We ran a collision-limit estimate on ωB97M(2)//PBE0-D3(BJ) with Lindemann falloff on the gas-phase reaction Al(hfac)Cl2 → Al(CF3C(O)CHCO)Cl2 + CF3 (hfac: hexafluoroacetylacetonate) (remark: not checked against measurements) and found that its log10 of an upper bound on the rate constant in s⁻¹ (300 °C, in 100 Pa of N2) is -15.9.

When the gas-phase reaction Al(hfac)I2 → AlI2 + hfac (hfac: hexafluoroacetylacetonate) is calculated with a collision-limit estimate on ωB97M(2)//PBE0-D3(BJ) with Lindemann falloff (remark: not checked against measurements), the log10 of an upper bound on the rate constant in s⁻¹ (300 °C, in 100 Pa of N2) is -28.7.

When the gas-phase reaction AlCpCl2 → AlCpCl + Cl is calculated with a collision-limit estimate on ωB97M(2)//PBE0-D3(BJ) with Lindemann falloff (remark: not checked against measurements), the log10 of an upper bound on the rate constant in s⁻¹ (300 °C, in 100 Pa of N2) is -26.3.

When the gas-phase reaction MoCl5 → MoCl4 + Cl is calculated with a collision-limit estimate on CCSD(T)//PBE0-D3(BJ) with Lindemann falloff (remark: not checked against measurements), the log10 of an upper bound on the rate constant in s⁻¹ (300 °C, in 100 Pa of N2) is -0.3.

When the gas-phase reaction AlH(CH3)F → AlH(CH3) + F is calculated with a collision-limit estimate on PBE0-D3(BJ) with Lindemann falloff (remark: not checked against measurements), the log10 of an upper bound on the rate constant in s⁻¹ (300 °C, in 100 Pa of N2) is -41.4.

When the gas-phase reaction PH3 → PH2 + H is calculated with a collision-limit estimate on ωB97M-V//PBE0-D3(BJ) with Lindemann falloff (remark: not checked against measurements), the log10 of an upper bound on the rate constant in s⁻¹ (300 °C, in 100 Pa of N2) is -20.3.

We ran a collision-limit estimate on ωB97M-V//PBE0-D3(BJ) with Lindemann falloff on the gas-phase reaction Rh(EtCp)(cod) → Rh(cod) + EtCp (cod: 1,5-cyclooctadiene) (remark: not checked against measurements; unsure, as CCSD(T) disagrees) and found that its log10 of an upper bound on the rate constant in s⁻¹ (300 °C, in 100 Pa of N2) is -13.8.

We ran a collision-limit estimate on r²SCAN-D4//PBE0-D3(BJ) with Lindemann falloff on the gas-phase reaction WOF → WO + F (remark: not checked against measurements; spin-orbit coupling is treated only roughly; a ground state's spin is unsure) and found that its log10 of an upper bound on the rate constant in s⁻¹ (300 °C, in 100 Pa of N2) is -45.8.

We ran a collision-limit estimate on ωB97M-V//PBE0-D3(BJ) with Lindemann falloff on the gas-phase reaction Rh(EtCp)(CO)2 → Rh(EtCp)(CO) + CO (remark: not checked against measurements; a ground state's spin is unsure) and found that its log10 of an upper bound on the rate constant in s⁻¹ (300 °C, in 100 Pa of N2) is -0.7.

We ran a collision-limit estimate on ωB97M-V//PBE0-D3(BJ) with Lindemann falloff on the gas-phase reaction cod → cyclo[CCH2CH2CHCHCH2CH2CH] + H (cod: 1,5-cyclooctadiene) (remark: not checked against measurements) and found that its log10 of an upper bound on the rate constant in s⁻¹ (300 °C, in 100 Pa of N2) is -22.4.

We ran a collision-limit estimate on ωB97M-V//PBE0-D3(BJ) with Lindemann falloff on the gas-phase reaction CH3 → CH2 + H (remark: not checked against measurements) and found that its log10 of an upper bound on the rate constant in s⁻¹ (300 °C, in 100 Pa of N2) is -30.5.

We ran transition-state theory on CCSD(T)//PBE0-D3(BJ) with Lindemann falloff on the gas-phase reaction Rh(EtCp)(cod) → Rh(CH3)(cod) + cyclo[C(CH2)CHCHCHCH] (cod: 1,5-cyclooctadiene) (remark: the same calculation in ωB97M-V missed its lab check on main-group rates; the saddle lies below the separated products; a bond opens before this saddle, over an unknown barrier) and found that its log10 of an upper bound on the rate constant in s⁻¹ (300 °C, in 100 Pa of N2) is -12.3.

When the gas-phase reaction AlH(CH3)I → AlH(CH3) + I is calculated with a collision-limit estimate on ωB97M-V//PBE0-D3(BJ) with Lindemann falloff (remark: not checked against measurements), the log10 of an upper bound on the rate constant in s⁻¹ (300 °C, in 100 Pa of N2) is -16.4.

When the gas-phase reaction Al(C2H5)2Br → Al(C2H5)2 + Br is calculated with a collision-limit estimate on ωB97M(2)//PBE0-D3(BJ) with Lindemann falloff (remark: not checked against measurements), the log10 of an upper bound on the rate constant in s⁻¹ (300 °C, in 100 Pa of N2) is -23.7.

When the gas-phase reaction Al(iPr-amd)I2 → Al(iPr-amd)I + I (iPr-amd: N,N'-diisopropylacetamidinate) is calculated with a collision-limit estimate on r²SCAN-D4//PBE0-D3(BJ) with Lindemann falloff (remark: not checked against measurements), the log10 of an upper bound on the rate constant in s⁻¹ (300 °C, in 100 Pa of N2) is -14.8.

We ran a collision-limit estimate on CCSD(T)//PBE0-D3(BJ) with Lindemann falloff on the gas-phase reaction Al(CH3)2Cl → Al(CH3)Cl + CH3 (remark: not checked against measurements) and found that its log10 of an upper bound on the rate constant in s⁻¹ (300 °C, in 100 Pa of N2) is -13.8.

When the gas-phase reaction Sc(MeCp)3 → Sc(cyclo[C(CH2)CHCHCHCH])(MeCp) + cyclo[C(CH3)CHCH2CHCH] is calculated with transition-state theory on ωB97M(2)//PBE0-D3(BJ) with Lindemann falloff (remark: the same calculation in ωB97M-V missed its lab check on main-group rates; the saddle lies below the separated products; a bond opens before this saddle, over an unknown barrier), the log10 of an upper bound on the rate constant in s⁻¹ (300 °C, in 100 Pa of N2) is -4.7.

When the gas-phase reaction IrF5 → IrF4 + F is calculated with a collision-limit estimate on r²SCAN-D4//PBE0-D3(BJ) with Lindemann falloff (remark: not checked against measurements), the log10 of an upper bound on the rate constant in s⁻¹ (300 °C, in 100 Pa of N2) is -2.6.

We ran transition-state theory on PBE0-D3(BJ) with Lindemann falloff on the gas-phase reaction Cu(hfac)2 → Cu(hfac)(CF3) + CF3C(O)CHCO (hfac: hexafluoroacetylacetonate) (remark: the same calculation in ωB97M-V missed its lab check on main-group rates; a bond opens before this saddle, over an unknown barrier) and found that its log10 of an upper bound on the rate constant in s⁻¹ (300 °C, in 100 Pa of N2) is -8.8.

When the gas-phase reaction CH3N(CH3)CH2CHNCH3 → CH3N(CH3)CH2CHN + CH3 is calculated with a collision-limit estimate on ωB97M(2)//PBE0-D3(BJ) with Lindemann falloff (remark: not checked against measurements), the log10 of an upper bound on the rate constant in s⁻¹ (300 °C, in 100 Pa of N2) is -10.1.

We ran a collision-limit estimate on r²SCAN-D4//PBE0-D3(BJ) with Lindemann falloff on the gas-phase reaction CoCp(CO)2 → Co(CO)2 + Cp (remark: not checked against measurements) and found that its log10 of an upper bound on the rate constant in s⁻¹ (300 °C, in 100 Pa of N2) is -13.8.

When the gas-phase reaction RhF5 → RhF4 + F is calculated with a collision-limit estimate on ωB97M(2)//PBE0-D3(BJ) with Lindemann falloff (remark: not checked against measurements), the log10 of an upper bound on the rate constant in s⁻¹ (300 °C, in 100 Pa of N2) is 0.8.

We ran a collision-limit estimate on CCSD(T)//PBE0-D3(BJ) with Lindemann falloff on the gas-phase reaction Si(CH3)3(N(CH3)2) → Si(CH3)3(N(CH2)(CH3)) + H (remark: not checked against measurements) and found that its log10 of an upper bound on the rate constant in s⁻¹ (300 °C, in 100 Pa of N2) is -17.1.

When the gas-phase reaction Ru(hfac)2(CO)2 → Ru(hfac)2(CO) + CO (hfac: hexafluoroacetylacetonate) is calculated with a collision-limit estimate on ωB97M-V//PBE0-D3(BJ) with Lindemann falloff (remark: not checked against measurements), the log10 of an upper bound on the rate constant in s⁻¹ (300 °C, in 100 Pa of N2) is 3.0.